First-principles data

DFT (r2SCAN) gives Ru5GaAl4 [P4/mmm] an interband part of Im ε(ω) at a photon energy of 0.5 eV of 18, an interband part of Im ε(ω) at a photon energy of 0.75 eV of 5.5, an interband part of Im ε(ω) at a photon energy of 1 eV of 2.8, an interband part of Im ε(ω) at a photon energy of 1.25 eV of 1.8, an interband part of Im ε(ω) at a photon energy of 1.5 eV of 1.2 and an interband part of Im ε(ω) at a photon energy of 2 eV of 2.3.
DFT (r2SCAN) gives LiEu3(SO4)4 [Pm] a magnetization M of 0.3 μ_B/atom.
DFT (r2SCAN) predicts that La2YIn [P4/mmm] has a La 5d PDOS at EF (states/eV/La atom) of 1.12, a La 4f PDOS at EF (states/eV/La atom) of 0.12, an Y 4d PDOS at EF (states/eV/Y atom) of 0.97, an In 5s PDOS at EF (states/eV/In atom) of 0.004 and an In 5p PDOS at EF (states/eV/In atom) of 0.17.
DFT (r2SCAN) gives Y4Mg3Co2 [P2/m] a shear modulus G of 24.8 GPa, a Young's modulus of 63.2 GPa, a ν of 0.28, a calculated density of 4.15 g/cm3, a bulk modulus B of 46.8 GPa and a universal anisotropy index A^U of 0.92.
hybrid DFT (HSE06) gives SrSn3S4 [Pm] a theoretical smallest direct gap of 1.59 eV, a theoretical electronic band gap Eg with SOC included of 1.47 eV and a theoretical SOC-corrected minimum direct gap of 1.48 eV.
DFT (r2SCAN) gives HoCo5P3 [Pnma] a shortest Co–P distance of 2.13 Å and a shortest Ho–P distance of 2.77 Å.
DFT (r2SCAN) gives Rb2AuBrF8 [Immm] an energy separation ΔE to the next valence band of 0.54 eV.
hybrid DFT (HSE06) predicts that LiTlSrBr4 [P21/m] has a theoretical smallest direct gap of 5.18 eV, a theoretical electronic band gap Eg with SOC included of 4.54 eV and a theoretical SOC-corrected minimum direct gap of 4.78 eV.
hybrid DFT (HSE06) predicts that LiAgBi2S4 [P2/m] has a theoretical Eg of 1.2 eV.
DFT (r2SCAN) predicts that Hf3Zr3NiBi2 [P-62m] has an absorptive part ε2 of the interband dielectric function averaged from 800 to 2500 nm of 29.
r2SCAN+rVV10 gives C26H22N4O10Zn2 [P-1] a distance to the convex hull of 203 meV atom⁻¹, a cohesive energy of 5.10 eV atom⁻¹ and a calculated density of 1.83 g/cm3.
r2SCAN+rVV10 predicts that RaHfSe3 [C2/m] has an average Bader volume of Ra of 32.0 Å^3, an average Bader volume of Hf of 12.9 Å^3 and an average Bader volume of Se of 33.5 Å^3.